First-principles data

HSE06 hybrid DFT predicts that BaSrLa2Ag8 in Immm has an enthalpy of formation of -0.27 eV/atom. MS1 gives trigonal In2Ga3AlSb6 in No. 156 an enthalpy of formation of -0.12 eV/atom. PET-MAD-S 1.6 (machine-learned potential) gives Cs5AgCl4 in I4/mmm an enthalpy of formation of -1.76 eV/atom. PBEsol+D3 predicts that trigonal Ga5AlN5As in No. 156 has an enthalpy of formation of -0.43 eV/atom. BEEF-vdW predicts that monoclinic Hf2ZrTe5Se in No. 8 has an enthalpy of formation of -0.90 eV/atom. r²SCAN+D3(BJ)-ATM+SOC gives TiNb2Al in P42/mmc an enthalpy of formation of -0.23 eV/atom. LAK gives tetragonal MgTiCuIn in No. 99 an enthalpy of formation of -0.08 eV/atom. DFT-LDA predicts that rhombohedral AlN in No. 160 has an enthalpy of formation of -1.91 eV/atom. When AlN (P63mc) is measured, the formation enthalpy is -76.1 kcal/mol (298 K, dissociation pressure). WC gives tetragonal MgHfN2 in No. 141 an enthalpy of formation of -1.82 eV/atom. mBEEF gives Ti4WRu3 in P4/mmm an enthalpy of formation of -0.65 eV/atom. optB86b-vdW gives orthorhombic ZrRhPtAu in No. 47 an enthalpy of formation of -0.81 eV/atom. HSE06 hybrid DFT gives orthorhombic GeSi7 in No. 35 (remark: doubtful: it includes the strain energy of another functional's geometry) an enthalpy of formation of 0.12 eV/atom. DFT-LDA gives tetragonal Ta2Ir in No. 139 an enthalpy of formation of -0.33 eV/atom. optB88-vdW gives Ti3Mo3SnGe in R3 (remark: doubtful: it includes the strain energy of another functional's geometry) an enthalpy of formation of -0.18 eV/atom. optPBE-vdW predicts that triclinic Ag2InGaSeTe3 in No. 1 has an enthalpy of formation of -0.29 eV/atom. HSE06 hybrid DFT gives hexagonal SrPt2Ag3 in No. 191 an enthalpy of formation of -0.33 eV/atom.